r2SCAN+rVV10 gives one Pb atom on a substrate-free 1T-TiS₂ single layer with an isolated S vacancy in the upper atomic plane of S (at the energy maximum along the penetration reaction coordinate) an out-of-plane position relative to the sheet centre plane of -1.59 Å, a Bader charge on the Pb atom of 1.00 e, a site-projected moment of Pb (Hirshfeld scheme) of 0.06 μB, a M_tot of 4 μB, a minimum Pb–S distance of 2.58 Å and a deformation energy of the sheet of 4.40 eV.
r2SCAN+rVV10 gives one Ne atom on free-standing monolayer 1H-WS2 with a vacancy of one W and three of its S neighbours (cut from the upper face) (in its physisorption well on the way out below) (remark: the defect has reconstructed, with an atom moved to another site) a height h relative to the sheet's mid-plane (positive above) of -3.42 Å, an in-plane offset d_∥ relative to the defect center of 1.81 Å, a Ne Bader charge of -0.02 e, a distance from the guest Ne to the nearest W atom in the sheet of 3.81 Å, a distance from the guest Ne to the nearest S atom in the sheet of 3.56 Å and a maximum displacement of the membrane atoms of 0.01 Å.
r2SCAN+rVV10 predicts that one Sr atom on a free-standing InSe monolayer missing one Se atom from its upper face (adsorption from the upper side, relaxed) (remark: this method missed its lab check) has an out-of-plane position relative to the sheet centre plane of 3.85 Å.
r2SCAN+rVV10 predicts that one Ca atom on a free-standing GaS monolayer missing one S atom from its upper face (adsorbed from below) (remark: this method missed its lab check) has an out-of-plane position relative to the sheet centre plane of -3.93 Å.
r2SCAN+rVV10 predicts that one Cd atom on a free-standing GaS monolayer missing one S atom from its upper face (adsorbed from below) (remark: this method missed its lab check) has an out-of-plane position relative to the sheet centre plane of -5.44 Å.
r2SCAN+rVV10 predicts that one Ar atom on free-standing monolayer h-BN with a triangular 16-atom hole (ten B and six N) whose 12 rim atoms are replaced by O (at the physisorption energy minimum on the upper face of the relaxed, face-asymmetric defect) has a height h relative to the sheet's mid-plane (positive above) of 2.35 Å, an in-plane offset d_∥ relative to the defect center of 2.99 Å, an Ar Bader charge of 0.00 e, a distance from the guest Ar to the nearest O atom in the sheet of 3.42 Å, a distance from the guest Ar to the nearest B atom in the sheet of 3.70 Å and a maximum displacement of the membrane atoms of 0.05 Å.
r2SCAN+rVV10 predicts that isolated Y atom on free-standing monolayer h-BN with a 55-77 Stone-Wales defect (at the energy maximum along the penetration reaction coordinate) (remark: the atom heals the defect) has an out-of-plane position relative to the sheet centre plane of -2.30 Å, a Bader charge on the Y atom of 0.41 e, a site-projected moment of Y (Hirshfeld scheme) of 0.65 μB, a M_tot of 1 μB, a minimum Y–N distance of 2.69 Å and a minimum Y–B distance of 2.72 Å.
r2SCAN+rVV10 gives an isolated Ne atom on unsupported monolayer MoTe₂ (1H phase) with one upper-surface Te vacancy (at the equilibrium physisorption site on the top side) a height h relative to the sheet's mid-plane (positive above) of 3.81 Å, an in-plane offset d_∥ relative to the defect center of 0.02 Å, a Ne Bader charge of -0.03 e, a distance from the guest Ne to the nearest Te atom in the sheet of 3.88 Å, a maximum displacement of the membrane atoms of 0.01 Å and a net spin magnetisation of 0.00 μB.